First-principles data

Calculations on bcc Mo Σ5 (310)[001] symmetrical tilt grain boundary with Sb impurity (most stable solute configuration, Γ = 1/0.78 atoms/nm²) with r²SCAN yield a shortest Sb-Mo distance from the solute of 2.68 Å, a Bader charge of the Sb solute of -0.47 e and a Voronoi volume of the Sb solute of 18.4 Å³.